Simulation summary

Within BEEF-vdW, the (100) surface of Ba4BiI5 (Immm) (7.7 Å film) is found to have a calculated VBM–CBM gap of 0.00 eV.

monoclinic CdHg3BeSTe4 (Pm) was studied in r²SCAN, where its calculated VBM–CBM gap equals 0.00 eV.

monoclinic Sr4Ga2SiGeN2 (Pm) was studied in HSE, where its calculated VBM–CBM gap equals 0.55 eV.

orthorhombic Y4CSeS (Imma) was studied in r²SCAN, where its calculated VBM–CBM gap equals 0.00 eV.

the (100) monoclinic Nb2S surface (C2/m) (t_film = 13.6 Å) was studied in HSE, where its calculated VBM–CBM gap equals 0.00 eV.

Within HSE, CsRb3Cd4O2Se4 (P1) is found to have a calculated VBM–CBM gap of 2.40 eV.

Within HISS, the (110) tetragonal Ga2GeBi surface (I-42d) (t_film = 8.5 Å) is found to have a calculated VBM–CBM gap of 0.00 eV.

Within GGA-PBEsol, the (111) cubic WFe3 surface (Pm-3m) (t_film = 6.2 Å) is found to have a calculated VBM–CBM gap of 0.00 eV.

Within GGA-PBEsol, the (100) tetragonal IrPd3 surface (I4/mmm) (t_film = 3.9 Å) is found to have a calculated VBM–CBM gap of 0.00 eV.

hexagonal LiY3 (P63/mmc) was studied in HSE03, where its calculated VBM–CBM gap equals 0.00 eV.

Within HSE, the (010) monoclinic Ba2AlSiP surface (P21/m) (t_film = 4.3 Å) is found to have a calculated VBM–CBM gap of 0.75 eV.

Within LDA, orthorhombic Ag2H2F5 (Immm) is found to have a calculated VBM–CBM gap of 0.00 eV.

Within HSE, orthorhombic CuCNSe (Cmc21) is found to have a calculated VBM–CBM gap of 3.10 eV.

Within LDA, a sheet of Zr3S5Te (P31m) (1 layer) is found to have a calculated VBM–CBM gap of 0.74 eV.

the (10-11) rhombohedral Sr2Ca2Zn3 surface (R-3m) (t_film = 8.9 Å) was studied in GGA-PBEsol, where its calculated VBM–CBM gap equals 0.00 eV.

Within HSE, Ag2ZnGeSe4 (Fmm2) is found to have a calculated VBM–CBM gap of 0.84 eV.